DFT results

underdense amorphous InGaZnO4 of density 4.75 g/cm³, O atom (bonded to 1 In and 2 Ga; 2.92 Å from the defect) at interstitial H (charge -1; as H on metal; nearest metals Zn at 1.7 Å, In at 2.1 Å, Zn at 2.9 Å, In at 2.9 Å and Ga at 3.3 Å) by LAK on r2SCAN geometries (remark: such values missed their lab check; a learned potential made the glass; usually not the lowest form at this charge) => NQCC C_Q for ¹⁷O 4.83 MHz